## Ti$_3$NbCo$_2$ [#123]
hybrid DFT (HSE06) results
volume: 14.3 Å³ per atom

## TiNi$_7$ [#187]
EAM (force field) results
volume: 11.7 Å³ per atom

## NaYCl$_2$Br$_2$ [#160]
DFT (PBEsol) results
electron effective mass: 1.57 electron masses

## Ga$_4$N$_3$P [#160]
WC results
density of states within about 0.2 eV of the Fermi level: 0.068 states/eV per atom

## SrGeBr$_6$ [#225]
HSE12 results
computed smallest direct gap: 1.719 eV

## CsCl-type CoSi [Pm-3m], -3% biaxial strain in the (001) plane
DFT (PBEsol) results
volume: 10.4 Å³ per atom

## C$_6$H$_8$N$_2$O$_2$ [#14], under 2 GPa pressure
HSE12s results
computed band gap: 3.11 eV

## Rb2TeBr2Cl2I2 [C2/m], -3% uniaxial strain along [010]
GLLB-SC results
hole mass (harmonic mean over directions): 1.491 m_e